Simulation summary

Q: What does RPBE on r²SCAN+rVV10 geometries give for single Mg atom on freestanding pristine monolayer 1H-MoSe2 (remark: the same calculation in r2SCAN+rVV10 missed its lab check; the saddle is unconfirmed)?
A: The energy at the penetration transition state, referenced to the free atom is 3.69 eV.

Task: estimate the r²SCAN+rVV10 result for one zirconium atom on free-standing graphene with a six-atom hole (one ring) whose 6 rim atoms each carry one hydrogen atom (remark: this method missed its lab check).
Answer: energy at the penetration transition state, referenced to the free atom -1.42 eV, ΔETS for passing through the sheet (ref. bulk Zr) 4.54 eV and energy change from an adatom on the pristine sheet to the transition state for crossing the sheet 0.44 eV

Task: estimate the r²SCAN+rVV10 result for one Br atom on free-standing pristine monolayer h-BN (remark: r2SCAN+rVV10 missed the one such barrier measured; bonds of the sheet break open).
Answer: ETS for permeation (relative to the free atom) 10.07 eV and energy relative to ½ Br2 (at the transition state for passing through) 11.22 eV

Task: estimate the HSE06+rVV10 on r²SCAN+rVV10 geometries result for Ta single atom + V_S(top) in free-standing 1T-ZrS2 monolayer (remark: the same calculation in r2SCAN+rVV10 missed its lab check; may not be converged).
Answer: energy at the penetration transition state, referenced to the free atom -3.92 eV and energy change from an adatom on the pristine sheet to the transition state for crossing the sheet 1.76 eV

Q: What does RPBE on r²SCAN+rVV10 geometries give for one copper atom on an unsupported 1H-phase MoTe2 monolayer with one tellurium vacancy on the upper side (remark: the same calculation in r2SCAN+rVV10 missed its lab check; the highest hop lies on one face, not in the crossing)?
A: The energy at the penetration transition state, referenced to the free atom is -0.70 eV and the energy change from an adatom on the pristine sheet to the transition state for crossing the sheet is 0.06 eV.

Q: What does RPBE on r²SCAN+rVV10 geometries give for Mn single atom + V_S(top) in free-standing 1T-SnS2 monolayer (remark: the same calculation in r2SCAN+rVV10 missed its lab check)?
A: The energy at the penetration transition state, referenced to the free atom is -2.76 eV and the energy change from an adatom on the pristine sheet to the transition state for crossing the sheet is 0.07 eV.

Task: estimate the r²SCAN+rVV10 result for one W atom on free-standing monolayer 1T-TiS2 with two S vacancies, one in each face and as close as they can be (remark: this method missed its lab check; the empty opening is metastable).
Answer: energy at the penetration transition state, referenced to the free atom -3.96 eV, ΔETS for passing through the sheet (ref. bulk W) 4.40 eV and energy change from an adatom on the pristine sheet to the transition state for crossing the sheet 1.45 eV

Task: estimate the r²SCAN+rVV10 result for lone tin atom on a free-standing one-layer 1H-MoS2 membrane with a small pore of two neighbouring missing S columns (remark: this method missed its lab check).
Answer: energy at the penetration transition state, referenced to the free atom -1.13 eV, ΔETS for passing through the sheet (ref. bulk Sn) 2.26 eV and energy change from an adatom on the pristine sheet to the transition state for crossing the sheet 0.05 eV

Q: What does rev-vdW-DF2 on r²SCAN+rVV10 geometries give for Y single atom + V_Se(top) in free-standing 1T-HfSe2 monolayer (remark: the same calculation in r2SCAN+rVV10 missed its lab check; may not be converged)?
A: The energy at the penetration transition state, referenced to the free atom is -2.35 eV and the energy change from an adatom on the pristine sheet to the transition state for crossing the sheet is 2.00 eV.

Task: estimate the rev-vdW-DF2 on r²SCAN+rVV10 geometries result for one Mo atom adsorbed on free-standing monolayer h-BN with a six-atom (one-ring) hole whose 6 rim atoms are each capped by one H (remark: the same calculation in r2SCAN+rVV10 missed its lab check; the top is a crossing of two electronic states).
Answer: energy at the penetration transition state, referenced to the free atom -0.07 eV and energy change from an adatom on the pristine sheet to the transition state for crossing the sheet 0.19 eV

Q: What does RPBE on r²SCAN+rVV10 geometries give for one ruthenium atom on an unsupported hexagonal BN monolayer with a 21.8° tilt boundary of five- and seven-membered rings, with N-N bonds (remark: the same calculation in r2SCAN+rVV10 missed its lab check; the highest hop lies on one face, not in the crossing)?
A: The energy at the penetration transition state, referenced to the free atom is 0.56 eV and the energy change from an adatom on the pristine sheet to the transition state for crossing the sheet is 0.91 eV.

Q: What does HSE06+rVV10 on r²SCAN+rVV10 geometries give for single Fe atom on freestanding pristine monolayer 1T-HfS2 (remark: the same calculation in r2SCAN+rVV10 missed its lab check; may not be converged)?
A: The energy at the penetration transition state, referenced to the free atom is 0.44 eV.